surface reaction CH₃CH₂C(O)CHCHCHCH(ads) + O(ads) → CH₃CH₂C(O)CHCHCCH(ads) + OH(ads) on Mo(110) by r2SCAN+rVV10//rev-vdW-DF2 (remark: not checked against measurements) => reaction energy (each species adsorbed separately) 0.48 eV
amorphous SiO₂ with 4.1 OH/nm², reaction O-H* + HfCp(NMe2)3 → O-Hf(C5H5)(NMe2)2* + HNMe2 (HfCp(NMe2)3 = (cyclopentadienyl)tris(dimethylamido)hafnium) at a full inhibitor layer of pivalic acid (bound by tBuCOOH + OH* → C5H9O2* + H2O; 2.8 per nm²), less one molecule per cell,, surface cell area 1.45 nm² by rev-vdW-DF2//r2SCAN+rVV10 (remark: not checked against measurements; one patch of a glass that a learned potential made; the slab has a lower form) => reaction energy (from the separated reactants to the adsorbed products) -0.17 eV
the reaction CH2OH* → HCHO* + H* on Al/Ni-terminated NiAl(110) by r2SCAN+rVV10//rev-vdW-DF2 (remark: not checked against measurements) => reaction energy (each species adsorbed separately) -0.54 eV
the reaction H2* + O* → OH* + H* on Ru(10-11) by optB88-vdW//rev-vdW-DF2 (remark: not checked against measurements) => reaction energy (each species adsorbed separately) -0.19 eV
surface reaction Co(CO)(NO)_ads → Co(CO)_ads + NO_ads over Co(0001) by r2SCAN+rVV10//rev-vdW-DF2 (remark: this method puts whole depositions too far uphill; a ligand is bound by another atom than usual) => reaction energy (each species adsorbed separately) 0.21 eV
dissociation of adsorbed Ir(CH₃NC(CH₃)NCH₂)(CO)₂ into adsorbed Ir(CO)₂ and adsorbed CH₃NC(CH₃)NCH₂ on Ir(111) by r2SCAN+rVV10//rev-vdW-DF2 (remark: this method puts whole depositions too far uphill) => reaction energy (each species adsorbed separately) -0.11 eV
surface reaction (CH₃)₂NNH₂_ads → N(CH₃)₂_ads + NH₂_ads over Rh(111) by r2SCAN+rVV10//rev-vdW-DF2 (remark: not checked against measurements; the slab's lower magnetic state isn't used) => reaction energy (each species adsorbed separately) -1.17 eV
amorphous Al₂O₃ with 7.2 OH/nm², reaction [CH3O3S]* + MoCl5 → Cl* + [CH3O3S]MoCl4 at a full inhibitor layer of methanesulfonic acid (bound by MeSO3H + OH* → CH3SO3* + H2O; 3.6 per nm²), less one molecule per cell,, surface cell area 1.11 nm² by HSE06-D3(BJ)//r2SCAN+rVV10 (remark: not checked against measurements; one patch of a glass that a learned potential made; the slab has a lower form) => reaction energy (from the separated reactants to the separated products) 0.76 eV